Simulation summary

C3 Si2 Ta1 (P3m1, no. 156), in the TiSi₂C₃ lattice; r²SCAN; mean distance to the closest neighbouring atom 1.906 Å; average Ta-site bond length (4 nearest neighbors) 2.049 Å
Ge1 Pd2 Si1 Ti2 (R3m, no. 160), (0001) in-plane biaxial strain of +2.4%, no out-of-plane cell relaxation; r²SCAN; mean distance to the closest neighbouring atom 2.557 Å; minimum first-shell coordination distance d_min of Pd 2.526 Å; distance from palladium to the furthest atom in its first coordination sphere 2.609 Å
CdAlF6 (R-3); r²SCAN; mean distance to the closest neighbouring atom 1.846 Å; average Al-site bond length (6 nearest neighbors) 1.799 Å
Ag1 Al3 Y4 (Pmmm, no. 47), in the Sc₄AgAl₃ lattice; r²SCAN; mean distance to the closest neighbouring atom 2.931 Å; average Y-site bond length (8 nearest neighbors) 2.938 Å
HgO (P3221), +2.4% uniaxial strain along [0001]; HSE06+D3 (remark: doubtful: two programs disagree under rVV10); mean distance to the closest neighbouring atom 2.029 Å; minimum first-shell coordination distance d_min of O 2.029 Å; distance from oxygen to the furthest atom in its first coordination sphere 2.029 Å
GeTiO4 (Cmmm), on the lattice of GeSiO4; r²SCAN; mean distance to the closest neighbouring atom 1.815 Å; average Ti-site bond length (6 nearest neighbors) 1.862 Å
C3 Ge2 Si3 (P3m1, no. 156), strained +1.5% in shear between [112̄0] and [11̄00]; r²SCAN; mean distance to the closest neighbouring atom 1.985 Å; minimum first-shell coordination distance d_min of Si 1.893 Å; distance from silicon to the furthest atom in its first coordination sphere 2.334 Å
Al1 Cu1 Ru2 (P4mm, no. 99), in the Ag₂CuAl lattice; r²SCAN; mean distance to the closest neighbouring atom 2.665 Å; average Ru-site bond length (13 nearest neighbors) 2.847 Å
Au2 Cd2 Mg1 Y1 (P3̄m1, no. 164), (0001) in-plane biaxial strain of +1.5%, no out-of-plane cell relaxation; r²SCAN; mean distance to the closest neighbouring atom 2.907 Å; minimum first-shell coordination distance d_min of Cd 2.780 Å; distance from cadmium to the furthest atom in its first coordination sphere 3.500 Å
NbRuRhCu (Pmmm), on the lattice of NbRuNiCu; r²SCAN; mean distance to the closest neighbouring atom 2.576 Å; average Rh-site bond length (12 nearest neighbors) 2.659 Å
La1 O1 P1 Zn1 (R3̄m, no. 166), in the YZnPO lattice; r²SCAN; mean distance to the closest neighbouring atom 2.334 Å; average La-site bond length (4 nearest neighbors) 2.343 Å
Ge1 Hf4 Sn3 (P4̄3m, no. 215), in the Pb₄GeSn₃ lattice; r²SCAN; mean distance to the closest neighbouring atom 2.813 Å; average Hf-site bond length (4 nearest neighbors) 2.887 Å
Hf1 Ni1 P1 (P6̄m2, no. 187), (0001) in-plane biaxial strain of +2.4%, no out-of-plane cell relaxation; r²SCAN; mean distance to the closest neighbouring atom 2.413 Å; minimum first-shell coordination distance d_min of P 2.200 Å; distance from phosphorus to the furthest atom in its first coordination sphere 2.200 Å
silicon (Si) (Ia3̄, no. 206), strained +3.6% in shear between [001] and [110]; r²SCAN; mean distance to the closest neighbouring atom 2.317 Å; minimum first-shell coordination distance d_min of Si 2.313 Å; distance from silicon to the furthest atom in its first coordination sphere 2.408 Å
HfTiRuN3 (I4mm), on the lattice of HfTiNbN3; r²SCAN; mean distance to the closest neighbouring atom 2.090 Å; average Ru-site bond length (6 nearest neighbors) 2.209 Å
w-BN (P63mc), +1.5% shear strain between [11-20] and [1-100]; HSE; mean distance to the closest neighbouring atom 1.548 Å; minimum first-shell coordination distance d_min of N 1.548 Å; distance from nitrogen to the furthest atom in its first coordination sphere 1.570 Å
Ga4 Mn1 (Im3̄m, no. 229), (001) in-plane biaxial strain of +2%, no out-of-plane cell relaxation; r²SCAN; mean distance to the closest neighbouring atom 2.445 Å; minimum first-shell coordination distance d_min of Mn 2.445 Å; distance from manganese to the furthest atom in its first coordination sphere 2.445 Å
Cu1 Mo1 Nb1 Ru1 (P2/m, no. 10), in the TaNbRuCu lattice; r²SCAN; mean distance to the closest neighbouring atom 2.748 Å; average Mo-site bond length (12 nearest neighbors) 2.796 Å
magnesium germanium nitride (MgGeN₂) (I4̄2d, no. 122), (110) in-plane biaxial strain of -3.6%, no out-of-plane cell relaxation; r²SCAN; mean distance to the closest neighbouring atom 1.879 Å; minimum first-shell coordination distance d_min of Mg 2.016 Å; distance from magnesium to the furthest atom in its first coordination sphere 2.030 Å
Cd1 Mg1 Se5 Zn3 (R3m, no. 160), in the MgCdZn₃S₅ lattice; r²SCAN; mean distance to the closest neighbouring atom 2.373 Å; average Se-site bond length (4 nearest neighbors) 2.403 Å
zinc hexafluorozirconate (ZnZrF₆) (R3̄, no. 148), uniaxial ε_[0001] = +1.6%, ε⊥ = 0; GGA-PBEsol; mean distance to the closest neighbouring atom 2.013 Å; minimum first-shell coordination distance d_min of Zr 2.011 Å; distance from zirconium to the furthest atom in its first coordination sphere 2.011 Å
Ir1 Pt1 Sm1 (Imma, no. 74), in the LaIrPt lattice; GGA-PBEsol; mean distance to the closest neighbouring atom 2.865 Å; average Sm-site bond length (16 nearest neighbors) 3.221 Å
ZnIn2Se4 (P-42m), +2% biaxial strain in the (001) plane, other dimensions held; HSE; mean distance to the closest neighbouring atom 2.541 Å; minimum first-shell coordination distance d_min of In 2.624 Å; distance from indium to the furthest atom in its first coordination sphere 2.624 Å
Au1 Pt1 Ru1 V1 (Pmmm, no. 47); r²SCAN (remark: doubtful); mean distance to the closest neighbouring atom 2.717 Å; average distance between Pt and its 12 nearest neighbours 2.766 Å; average distance between Au and its 12 nearest neighbours 2.766 Å